First-principles data

We ran r²SCAN + SOC on MgZn2-type Ru2Sc (r2SCAN structure) and found that its Sharvin conductance per unit area through the (0001) plane is 0.889 ×10¹⁵ S/m², its Sharvin conductance per unit area through the (10-10) plane is 0.565 ×10¹⁵ S/m², its Sharvin conductance per unit area through the (11-20) plane is 0.581 ×10¹⁵ S/m² and its Sharvin conductance per unit area through the (10-11) plane is 0.681 ×10¹⁵ S/m².
We ran ωB97X-D3(BJ) on the transition state for gas-phase ligand exchange between SiHCl3 and AlI3 to give SiHCl2I and AlClI2 (singlet path) and found that its incipient Al–Cl bond distance is 2.27 angstrom and its Mayer bond order of the forming Al-Cl bond is 0.68.
When AlCpI2 adsorbed on Al-terminated Al3Ti(110) is calculated with rev-vdW-DF2 (remark: this method missed its lab check; some starts fell apart, so it may be short-lived), the binding energy to the surface (negative if bound) is -2.42 eV and the ΔE_form (ref. Al(s), CH4(g), HI(g), H2(g)) is 1.46 eV.
When the reaction Ru(tmm)(CO)* → Ru(tmm)* + CO* on Ru(10-11) (tmm: trimethylenemethane) is calculated with RPBE//rev-vdW-DF2 (remark: this method puts whole depositions too far uphill), the surface reaction energy ΔE, each adsorbate in its own cell is -0.12 eV.
When the gas-phase dissociative ionization e⁻ + BMe(OH2) → BMe + H2O⁺ + 2 e⁻ is calculated with ωB97M-V//ωB97X-D3(BJ) (remark: not checked against measurements), the 0 K thermochemical limit for the reaction is 12.65 eV.
We ran LAK on r²SCAN geometries on the 54 In atoms in a-In-Ga-O (cation ratio In:Ga = 3:1) (defect-free, quenched sample 4) (remark: such values missed their lab check, which had only other elements; a learned potential made the glass) and found that its all-site mean magnitude of C_Q (e²qQ/h) for ¹¹⁵In is 193 MHz, its average absolute nuclear quadrupole coupling constant (C_Q) of ¹¹⁵In for the 20 sites with 5-fold oxygen coordination is 233 MHz and its average absolute nuclear quadrupole coupling constant (C_Q) of ¹¹⁵In for the 33 sites with 6-fold oxygen coordination is 165 MHz.
We ran PBE0-D3(BJ)//ωB97X-D3(BJ) on RuCl → Ru + Cl (gas phase) (remark: not checked against measurements; includes a large, rough spin-orbit shift; an atom's spin-orbit lowering may be too small) and found that its dissociation energy at 0 K is 3.69 eV.
When randomly placed Si atoms on Co sites in CoSi2 (Fm-3m) (2.9 per 100 lattice sites, or 9% of the Co sites) is calculated with r²SCAN on PBEsol geometries, the approximate relative contribution of cobalt to the PDOS at E_F is 73 % and the approximate relative contribution of silicon to the PDOS at E_F is 27 %.
When an O atom (bonded to 3 In and 1 Ga; 3.29 Å from the defect) at an O vacancy holding two H (charge 0; as two H on metals; the missing O was bonded to 2 In, 1 Ga and 1 Zn; nearest metals In at 2.1 Å, In at 2.1 Å, Ga at 2.3 Å, Zn at 2.8 Å and Ga at 3.3 Å) in amorphous 3:1:2 indium-gallium-zinc oxide is calculated with DFT-r2SCAN (remark: such values missed their lab check; a learned potential made the glass; includes a lasting rearrangement of the glass), the ¹⁷O NMR quadrupolar coupling parameter C_Q is -3.77 MHz and the EFG asymmetry parameter η is 0.89.
We ran r²SCAN ΔSCF on HSE06 geometries on the mean line of the regular Sb atoms inside the GaSb in a stack of Al2O3 on GaSb(001) (Ga-term.) (remark: one small model of the interface) and found that its Sb 3d XPS chemical shift relative to the free SbH3 molecule (solid referred to the valence band edge of GaSb, molecule to the vacuum level) is -7.54 eV.
When the 90 O atoms in a-In-Zn-O (cation ratio In:Zn = 1:1) (defect-free, quenched sample 1) is calculated with LAK on r²SCAN geometries (remark: such values missed their lab check; a learned potential made the glass), the average magnitude of the ¹⁷O quadrupole coupling constant C_Q over all O atoms is 2.39 MHz, the mean absolute value of C_Q (e²qQ/h) for ¹⁷O at the 18 sites bound to 3 metal centres is 3.94 MHz and the mean absolute value of C_Q (e²qQ/h) for ¹⁷O at the 71 sites bound to 4 metal centres is 2.01 MHz.
We ran PBEsol ΔSCF on r²SCAN+rVV10 geometries on a surface W atom (bonded to 10 W, and to Cl and Ti of the adsorbate; level with the adsorbate-free surface's top heavy atom; one of 4 alike) beside reacted TiCl4 (split into Cl2Ti (on W) and 2 × Cl (on W)) on clean W(110) surface (coverage 0.88 per nm²) (remark: its lab check passed, but had no case like this; other products may be lower) and found that its binding energy of the W 4f7/2 photoemission line (zero at the Fermi level, calibrated using one measured line) is 31.14 eV and its W 4f7/2 binding energy shift relative to the substrate peak is -0.26 eV.